First-principles data

With LDA, we obtain for the (010) face of monoclinic lutetium tantalate (LuTaO₄) [No. 7] (5.0 Å film) an electron affinity of 3.8 eV.
Calculations on the (100) face of orthorhombic AgBiSCl₂ [No. 63] (8.0 Å film) with PBE yield a surface energy per unit area of 0.2 J/m².